DFT results

EAM (force field) predicts that Ni2Pd2Co3 [R3m] (-1.6% biaxial strain in the (0001) plane) has a volume of 12 Å³ per atom.